Simulation summary

| Formula | Symmetry | System | Method | Ground-state Bader charge of Ga [e] | Shift in the QTAIM atomic charge of Ga from its value in the defect-free crystal [e] |
|---|---|---|---|---|---|
| β-Ga<sub>2</sub>O<sub>3</sub> | C2/m | Be dopant on a Ga site, charge -1, on the Ga site with 4 O at 1.84 to 1.87 Å, atom: Ga with 4 O at 1.83 to 1.87 Å, 2.9 Å from the defect | r²SCAN | 1.91 | 0.00 |